First-principles data

Crystal	Symmetry	Case	Functional	Remark	Magnetic moment per atom [μB/atom]	measured
Ti9Co4NiGe8	Immm	-	PBE	-	0.00	-
chromium niobate	Cmcm	on the lattice of CrVO4	SCAN	-	0.50	-
cobalt rhodite	Fd-3m	-	PBE	-	0.43	-
Mn2STe	Pm	+1.5% uniaxial strain along [100], other dimensions held	PBEsol	-	0.00	-
Cu$_{2}$TlSe$_{2}$O$_{10}$	C2/m	-	PBE+U	-	0.07	-
MoSn$_{3}$S$_{8}$	R-3m	-1.2% biaxial strain in the (11-20) plane	r2SCAN+rVV10	-	0.17	-
MnGaSe2Cl	P2/m	-	PBE	not the ground state	0.97	-
L12 MnPt$_{3}$	-	at 1.5 GPa	r2SCAN	-	1.16	MnPt3 (Cu3Au type, Pm-3m) at ambient pressure: saturation moment per atom 1.01 μB (0 K, ordered state)
Fe$_{3}$CoNi$_{8}$	P2/m	-	LDA	-	1.20	-
LaYCr$_{2}$O$_{6}$	R3	-	PBE0	-	0.00	-
MoVS$_{2}$Se$_{2}$	P3m1	-	PBE+D3(BJ)	-	0.13	-
Co$_{3}$Al	P-3m1	-3% uniaxial strain along [11-20]	r2SCAN	-	0.00	-
TiCrN2	P-6m2	at 4 GPa	r2SCAN	-	0.52	-
Fe$_{3}$PtNi$_{2}$	C2/m	-	revPBE	-	1.66	-
ReFePdNi5	P4/mmm	-	r2SCAN+rVV10	-	0.79	-
MgCo$_{2}$O$_{3}$	P3m1	at 16 GPa	PBEsol	-	0.85	-
AgFeO2	R-3m	-	PBE	-	0.26	-
CoAg$_{2}$	P-3m1	-	PBE	not the ground state	0.55	-
TiAg3	Pm-3m	-	LDA	-	0.45	-
Mn$_{3}$Co$_{6}$Ga$_{2}$Si	I4/mmm	-	PBE	-	1.09	-
HfVTi$_{2}$O$_{8}$	P422	-	PBEsol	-	0.08	-
NdZn$_{2}$Si$_{2}$	I4/mmm	at 8 GPa	r2SCAN	-	0.68	-
CeRu2Si2	I4/mmm, no. 139	-3% biaxial strain in the (100) plane	LDA	-	0.00	-
tolbachite (cupric chloride)	C2/m	-	rev-vdW-DF2	-	0.00	-
MoCoSi	F-43m	-	r2SCAN	-	0.30	-
ZrTi$_{2}$TaVN$_{5}$	Imm2	-1.5% uniaxial strain along [001]	PBE	-	0.13	-
NiAs-type chromium antimonide	-	at 10 GPa	r2SCAN	-	1.50	-
CrNiTi$_{2}$O$_{6}$	R3	-	PBE	not the ground state	0.40	-
Mo$_{2}$F$_{5}$	C2/c	-	PBEsol	not the ground state	1.00	-
Cu3Au-type PtNi$_{3}$	-	-	revPBE	-	0.63	saturation moment per atom 0.38 μB (Cu3Au type (L1_2), ordered, annealed, ordered; extrapolated to 0 K)
HfNbV$_{2}$O$_{8}$	C2/m	spins alternating (110) planes	MS2	-	0.05	-
LuRhCo	Imma	+3% biaxial strain in the (001) plane	PW91	-	0.42	-